GGA-PBEsol predicts that ordered Mg₀.₅Cd₀.₅Se (No. 187) has a D_calc of 4.737 g/cm^3, a mean nearest-neighbor separation of 2.628 angstrom, an a-axis lattice constant of 4.552 angstrom, a lattice constant c of 5.756 angstrom and a mean Cd-site bond distance (CN = 5) of 2.728 angstrom.
r²SCAN gives AgPd₂Cd (No. 225) a D_calc of 10.92 g/cm^3, a mean nearest-neighbor separation of 2.776 angstrom, an a-axis lattice constant of 6.411 angstrom and a mean Cd-site bond distance (CN = 8) of 2.776 angstrom.
r²SCAN predicts that Zr3Sn (P63/mmc) has a D_calc of 7.296 g/cm^3, a mean nearest-neighbor separation of 3.138 angstrom, an a-axis lattice constant of 6.315 angstrom, a lattice constant c of 5.172 angstrom and a mean Zr-site bond distance (CN = 12) of 3.162 angstrom.
r²SCAN gives Sr2ZnBN3 (P4/mmm) a D_calc of 4.405 g/cm^3, a mean nearest-neighbor separation of 1.996 angstrom, an a-axis lattice constant of 3.433 angstrom, a lattice constant c of 9.387 angstrom and a mean Zn-site bond distance (CN = 6) of 2.737 angstrom.
HSE gives CdAu₂SiS₂Se₂ (No. 5) a D_calc of 6.500 g/cm^3, a mean nearest-neighbor separation of 2.311 angstrom, an a-axis lattice constant of 12.84 angstrom, a b lattice parameter of 5.424 angstrom, a lattice constant c of 5.934 angstrom and a lattice angle β of the conventional cell of 110.7 deg.
HSE predicts that SrMg2Sb2O8 (R-3) has a D_calc of 4.760 g/cm^3, a mean nearest-neighbor separation of 1.989 angstrom, an a-axis lattice constant of 5.176 angstrom, a lattice constant c of 22.90 angstrom and a mean Sb-site bond distance (CN = 4) of 1.879 angstrom.
r²SCAN gives Pb₄GeS₂Se₃ (No. 160) a D_calc of 7.386 g/cm^3, a mean nearest-neighbor separation of 2.909 angstrom, an a-axis lattice constant of 4.221 angstrom, a lattice constant c of 52.56 angstrom and a mean Ge-site bond distance (CN = 6) of 2.857 angstrom.
GGA-PBEsol gives Ni₃Pd₂PtCr₄ (No. 99) (remark: not the ground state) a D_calc of 10.91 g/cm^3, a mean nearest-neighbor separation of 2.498 angstrom, an a-axis lattice constant of 2.560 angstrom, a lattice constant c of 18.38 angstrom and a mean Cr-site bond distance (CN = 12) of 2.549 angstrom.
GGA-PBEsol gives AuLa₂LiO₂S₂ (No. 115) a D_calc of 6.910 g/cm^3, a mean nearest-neighbor separation of 2.442 angstrom, an a-axis lattice constant of 4.012 angstrom, a lattice constant c of 8.626 angstrom and a mean Au-site bond distance (CN = 4) of 2.531 angstrom.
GGA-PBEsol gives Zn₂HgMg₃S₆ (No. 1) (P1 ordering, 50% unlike pairs) a D_calc of 3.783 g/cm^3, a mean nearest-neighbor separation of 2.380 angstrom, an a-axis lattice constant of 7.587 angstrom, a b lattice parameter of 7.870 angstrom and a lattice constant c of 10.20 angstrom.
r²SCAN gives CuAg6Bi2 (P-62m) a D_calc of 10.24 g/cm^3, a mean nearest-neighbor separation of 2.747 angstrom, an a-axis lattice constant of 8.056 angstrom, a lattice constant c of 3.256 angstrom and a mean Bi-site bond distance (CN = 9) of 3.102 angstrom.
GGA-PBEsol gives NpPSe (No. 129) a D_calc of 9.820 g/cm^3, a mean nearest-neighbor separation of 2.776 angstrom, an a-axis lattice constant of 3.805 angstrom, a lattice constant c of 8.106 angstrom and a mean Np-site bond distance (CN = 9) of 2.855 angstrom.
r²SCAN gives Ni₁₁Si₅ (No. 221) a D_calc of 7.728 g/cm^3, a mean nearest-neighbor separation of 2.356 angstrom, an a-axis lattice constant of 5.528 angstrom and a mean Ni-site bond distance (CN = 8) of 2.401 angstrom.
r²SCAN gives Sn₆Ag₅Au (No. 164) a D_calc of 8.682 g/cm^3, a mean nearest-neighbor separation of 2.827 angstrom, an a-axis lattice constant of 4.371 angstrom, a lattice constant c of 16.74 angstrom and a mean Ag-site bond distance (CN = 8) of 2.865 angstrom.
r²SCAN gives Mg₅PbS₄Se₂ (No. 156) a D_calc of 3.357 g/cm^3, a mean nearest-neighbor separation of 2.514 angstrom, an a-axis lattice constant of 4.115 angstrom, a lattice constant c of 20.75 angstrom and a mean Mg-site bond distance (CN = 4) of 2.483 angstrom.
r2SCAN+rVV10 predicts that PbSi₅Se₈ (No. 12) has a D_calc of 5.362 g/cm^3, a mean nearest-neighbor separation of 2.563 angstrom, an a-axis lattice constant of 29.10 angstrom, a b lattice parameter of 3.478 angstrom, a lattice constant c of 6.090 angstrom and a lattice angle β of the conventional cell of 100.2 deg.
r²SCAN gives Ru₃YbB₂ (No. 191) (remark: doubtful: two programs disagree under PBEsol) a D_calc of 10.70 g/cm^3, a mean nearest-neighbor separation of 2.293 angstrom, an a-axis lattice constant of 5.513 angstrom and a lattice constant c of 2.934 angstrom. Experiment gives it a = 5.454 Å (hexagonal CeCo3B2 type).
r²SCAN predicts that NiGe4 (P3121) has a D_calc of 6.954 g/cm^3, a mean nearest-neighbor separation of 2.476 angstrom, an a-axis lattice constant of 6.104 angstrom, a lattice constant c of 7.754 angstrom and an average Ge-site bond length (first coordination sphere) of 2.626 angstrom.
r²SCAN predicts that CoAu2Sn4 (C2/m) has a D_calc of 10.19 g/cm^3, a mean nearest-neighbor separation of 2.636 angstrom, an a-axis lattice constant of 12.86 angstrom, a b lattice parameter of 4.095 angstrom, a lattice constant c of 6.701 angstrom and a lattice angle β of the conventional cell of 121.0 deg.
GGA-PBEsol predicts that Co₄RuZr (No. 216) ((001) in-plane biaxial strain of +1%) has a D_calc of 9.423 g/cm^3, a mean nearest-neighbor separation of 2.488 angstrom, a shortest bond length from Co to its first coordination sphere of 2.355 angstrom, a distance from cobalt to the furthest atom in its first coordination sphere of 2.389 angstrom and an out-of-plane strain normal to (001) of -0.986 %.
r²SCAN predicts that PtAlO4 (Cmmm) has a D_calc of 7.970 g/cm^3 and a mean nearest-neighbor separation of 1.910 angstrom.
HSE06+D3 gives Si₂H₂Cl₄ (No. 14) a D_calc of 1.649 g/cm^3, a mean nearest-neighbor separation of 1.758 angstrom, an a-axis lattice constant of 7.261 angstrom, a b lattice parameter of 6.742 angstrom, a lattice constant c of 8.543 angstrom and a lattice angle β of the conventional cell of 105.7 deg.
r²SCAN predicts that Cr₇Si (No. 200) has a D_calc of 7.203 g/cm^3, a mean nearest-neighbor separation of 2.303 angstrom, an a-axis lattice constant of 4.488 angstrom and a mean Si-site bond distance (CN = 12) of 2.507 angstrom.
r²SCAN gives AlNb₄C₂ (No. 166) a D_calc of 6.913 g/cm^3, a mean nearest-neighbor separation of 2.287 angstrom, an a-axis lattice constant of 3.122 angstrom, a lattice constant c of 36.09 angstrom and a mean Al-site bond distance (CN = 12) of 3.017 angstrom.
r²SCAN predicts that RuSi (No. 14) has a D_calc of 8.271 g/cm^3, a mean nearest-neighbor separation of 2.418 angstrom, an a-axis lattice constant of 4.584 angstrom, a b lattice parameter of 4.633 angstrom, a lattice constant c of 5.418 angstrom and a lattice angle β of the conventional cell of 115.6 deg. In experiments on RuSi (cubic), the density is 8.246 g/cm³.
GGA-PBEsol gives ZrCdO₃ (No. 62) a D_calc of 6.677 g/cm^3, a mean nearest-neighbor separation of 2.127 angstrom, an a-axis lattice constant of 5.674 angstrom, a b lattice parameter of 8.011 angstrom, a lattice constant c of 5.507 angstrom and a mean Cd-site bond distance (CN = 8) of 2.528 angstrom.
GGA-PBEsol predicts that Al₄MoNb₃ (No. 25) has a D_calc of 6.075 g/cm^3 and a mean nearest-neighbor separation of 2.720 angstrom.
r²SCAN gives CoRb₂F₆ (No. 225) (ε_[001] = -2.4%, uniaxial) a D_calc of 3.769 g/cm^3, a mean nearest-neighbor separation of 2.104 angstrom, a shortest bond length from Rb to its first coordination sphere of 2.990 angstrom, a distance from rubidium to the furthest atom in its first coordination sphere of 3.033 angstrom and a mean strain normal to the load axis of 0.827 %.
r²SCAN predicts that Mg3InHf4Co6 (Pm) has a D_calc of 9.272 g/cm^3, a mean nearest-neighbor separation of 2.602 angstrom, an a-axis lattice constant of 7.344 angstrom, a b lattice parameter of 4.335 angstrom, a lattice constant c of 7.511 angstrom and a lattice angle β of the conventional cell of 109.9 deg.
r²SCAN gives TaHf₂Cu₆As₆ (No. 162) a D_calc of 9.094 g/cm^3, a mean nearest-neighbor separation of 2.455 angstrom, an a-axis lattice constant of 6.725 angstrom, a lattice constant c of 6.381 angstrom and a mean Ta-site bond distance (CN = 6) of 2.690 angstrom.
r²SCAN predicts that Ga2InAs3 (Cmc21) has a D_calc of 5.395 g/cm^3, a mean nearest-neighbor separation of 2.480 angstrom, an a-axis lattice constant of 4.092 angstrom, a b lattice parameter of 21.35 angstrom, a lattice constant c of 6.749 angstrom and a mean In-site bond distance (CN = 4) of 2.616 angstrom.
r²SCAN predicts that Li₄MgP₂ (No. 136) has a D_calc of 1.820 g/cm^3, a mean nearest-neighbor separation of 2.454 angstrom, an a-axis lattice constant of 7.034 angstrom, a lattice constant c of 4.205 angstrom and a mean Li-site bond distance (CN = 9) of 2.630 angstrom.